First-principles data

PBE predicts that HfZr2GeO8 [P-4m2] (at p = 2.5 GPa) has a change in volume of -1.576 %.
PBEsol gives TaVS5 [I4mm] (at p = 2 GPa) a change in volume of -3.552 %.
PBE predicts that VNb2GeSi5 [I4mm] (at 9 GPa) has a change in volume of -4.866 %.
r2SCAN predicts that Mg2ScPO2 [I4/mmm] (at p = 8 GPa) has a change in volume of -5.705 %.
PBEsol gives Hf5MoC4 [P-3m1] (at 8 GPa) a change in volume of -4.520 %.
PBEsol gives ordered Sn0.25Si0.75 [P3m1] (at p = 1 GPa) a change in volume of -1.295 %.
rev-vdW-DF2 gives TaSnPtS6 [P3m1] (at p = 3 GPa) a change in volume of -6.545 %.
r2SCAN predicts that Ni2SnBi [P-6m2] (at 16 GPa) has a change in volume of -10.28 %.